First-principles data

LAK gives Ruddlesden-Popper Ba2ZrO4 (space group I4/mmm) an energy of formation of -3.44 eV per atom. DFT-HSE06 gives Rb2MgH4 (space group I4/mmm) an energy of formation of -0.26 eV per atom. r2SCAN-L predicts that ScNbRu (space group Pmmm) has an energy of formation of -0.29 eV per atom. RPA@r2SCAN predicts that Nb2AuAl3 (space group R-3m) has an energy of formation of -0.45 eV per atom. SevenNet-l3i5 (machine-learned potential) gives SrPd2SnP (space group I4mm) an energy of formation of -0.75 eV per atom. DFT-r2SCAN predicts that SrCaSb (space group I4/mmm) has an energy of formation of -1.11 eV per atom. vdW-DF-cx predicts that NbRe (space group Cmmm) (remark: doubtful: it includes the strain energy of another functional's geometry) has an energy of formation of -0.16 eV per atom. OFR2 predicts that Zr2Ti3Ge4 (space group P21/c) (remark: doubtful: it includes the strain energy of another functional's geometry) has an energy of formation of -0.87 eV per atom. MACE-MPA-0 (machine-learned potential) predicts that In3GaAs4 (space group R-3m) has an energy of formation of -0.04 eV per atom. DFT-r2SCAN predicts that MgNi5Al2 (space group I4/mmm) has an energy of formation of -0.38 eV per atom. vdW-DF-cx predicts that K2BaIrO5 (space group Immm) (remark: doubtful: it includes the strain energy of another functional's geometry) has an energy of formation of -1.76 eV per atom. DFT-PBEsol gives Cu2NI (space group P-6m2) an energy of formation of 0.75 eV per atom. DFT-PBEsol predicts that SrLaScO4 (space group I4mm) has an energy of formation of -3.34 eV per atom. SevenNet-l3i5 (machine-learned potential) gives Nb2Fe3Ni4 (space group C2/m) an energy of formation of -0.17 eV per atom. AM05 gives Ba5Ga5Cd (space group P-6m2) (remark: doubtful: it includes the strain energy of another functional's geometry) an energy of formation of -0.44 eV per atom. DFT-HSE06 gives Ba2MnTeO6 (space group P4/mmm) an energy of formation of -2.02 eV per atom. PET-OMAD-S (machine-learned potential) gives C2H4N4 (space group Cc) (remark: doubtful: it includes the strain energy of another functional's geometry) an energy of formation of -0.06 eV per atom. vdW-DF-cx predicts that Ta2MoS2Se4 (space group P3m1) has an energy of formation of -0.92 eV per atom. DFT-PBEsol predicts that Pt6In (space group R-3) has an energy of formation of -0.04 eV per atom. DFT (LDA) predicts that Nb3Ni2Si3Ge (space group Cm) (remark: doubtful: it includes the strain energy of another functional's geometry) has an energy of formation of -0.55 eV per atom. BEEF-vdW predicts that Mg2In2O3Te2 (space group P-3m1) has an energy of formation of -1.30 eV per atom. DFT (LDA) gives KSbSeTe (space group R3m) an energy of formation of -0.68 eV per atom. DFT-r2SCAN gives FeAlO4 (space group P21/c) (remark: not the ground state) an energy of formation of -2.04 eV per atom. r2SCAN+rVV10 predicts that Ti2SiAsTe2 (space group P-4m2) has an energy of formation of -0.72 eV per atom. rev-vdW-DF2 gives InC4O2F2 (space group P-1) an energy of formation of -0.85 eV per atom. MS-B86bl predicts that Ta5Sb (space group Cmmm) has an energy of formation of -0.05 eV per atom. DFT-HSE06 predicts that MgTaRuCu (space group F-43m) has an energy of formation of -0.12 eV per atom. PET-OMAD-S (machine-learned potential) predicts that CaSbS3 (space group R-3) (remark: doubtful: it includes the strain energy of another functional's geometry) has an energy of formation of -0.80 eV per atom. DFT-PBEsol predicts that Cu6CoNi (space group P-6m2) has an energy of formation of 0.05 eV per atom. vdW-DF predicts that PtIr3Ge2 (space group P-6m2) (remark: doubtful: it includes the strain energy of another functional's geometry) has an energy of formation of 0.14 eV per atom. DFT-r2SCAN predicts that YMnPdGe2 (space group I-4m2) (remark: doubtful: it includes the strain energy of another functional's geometry) has an energy of formation of -0.74 eV per atom. DFT-r2SCAN predicts that Cs2PoI6 (space group Fm-3m) has an energy of formation of -1.18 eV per atom.